compound & case & method & remark & Bader charge of Zr (ground state) [e] & Bader charge of Zr (with the core hole, counting its charge) [e] \\
\hline
ZrO2(-111) (monoclinic, hydroxylated, bridging OH at 4.5 nm⁻²) & surface Zr atom (bonded to 6 O; 1.3 Å below the adsorbate-free surface's top heavy atom) beside the adsorbed product of the step O-H* + (O)2Zr(C5H5)(NMe2)* → (O)3Zr(C5H5)* + HNMe2 (earlier: ZrCp(NMe2)3 binds at O-H and loses NMe2 as HNMe2, then the grafted group loses NMe2 as HNMe2 to another O-H), surface coverage 0.75 nm⁻² & r²SCAN on r²SCAN+rVV10 geometries & the product may have lower forms & 2.62 & 2.66 \\